DFT results

La8IrPt5 in I-4, hafnium replacing lanthanum (next to 3 Pt), with 6.25% hafnium by HSE06 hybrid DFT -> density of states N(E) averaged over approximately EF ± 0.4 eV 0.626 states/eV per atom
Y5PdCu4 in P4/mmm, neutral vacancy on the yttrium sublattice (site 3 of 3), 40 atoms per supercell by r2SCAN meta-GGA -> density of states N(E) averaged over approximately EF ± 0.4 eV 0.645 states/eV per atom
Au4AgCu2 in Pbam, palladium replacing gold (12-fold site), 1 of 16 replaced by DFT (PBEsol) -> density of states N(E) averaged over approximately EF ± 0.4 eV 0.320 states/eV per atom
Zr3TaS8 in R-3m by rVV10 -> density of states N(E) averaged over approximately EF ± 0.4 eV 0.340 states/eV per atom
Pd3Ni3Ag2Sn4 in P2/m by HSE06 hybrid DFT -> density of states N(E) averaged over approximately EF ± 0.4 eV 0.255 states/eV per atom
ordered K0.5Na0.5CdSb in P-3m1, cesium replacing potassium, 1 of 4 replaced by DFT (PBEsol) -> density of states N(E) averaged over approximately EF ± 0.4 eV 0.129 states/eV per atom
Sc4Cu2ZnAl in R-3m by HSE12 -> density of states N(E) averaged over approximately EF ± 0.4 eV 0.466 states/eV per atom
Sr3Ni4Cu4 in I-42m, yttrium replacing strontium, 1 of 9 replaced by r2SCAN+rVV10 (remark: doubtful: the average over energy may be far from the value at the Fermi level itself, and can even change the other way) -> density of states N(E) averaged over approximately EF ± 0.4 eV 0.420 states/eV per atom
Cu2GeS3 (copper germanium sulfide) in Imm2, zinc replacing germanium, 1 of 5 replaced by r2SCAN meta-GGA -> density of states N(E) averaged over approximately EF ± 0.4 eV 0.311 states/eV per atom
CaCuO2 in Cmcm, neutral Cu vacancy, 32-atom cell by HISS -> density of states N(E) averaged over approximately EF ± 0.4 eV 0.094 states/eV per atom
Y2Rh3Sn5 in Cmc2_1 by rev-vdW-DF2 -> density of states N(E) averaged over approximately EF ± 0.4 eV 0.447 states/eV per atom
ordered Hf0.5Ti4.5Ge3 in P312 by AM05 -> density of states N(E) averaged over approximately EF ± 0.4 eV 0.775 states/eV per atom
MgLaYAg in P4mm by BEEF-vdW -> density of states N(E) averaged over approximately EF ± 0.4 eV 1.045 states/eV per atom
In4Ga3Te6Se in P-1 by SOGGA -> density of states N(E) averaged over approximately EF ± 0.4 eV 0.434 states/eV per atom
CaZn3In in Fmm2 by DFT (PBEsol) -> density of states N(E) averaged over approximately EF ± 0.4 eV 0.432 states/eV per atom
Sr2ZnIn2 in C2/m, neutral vacancy on the zinc sublattice, 30 atoms per supercell by HSE06 hybrid DFT -> density of states N(E) averaged over approximately EF ± 0.4 eV 0.571 states/eV per atom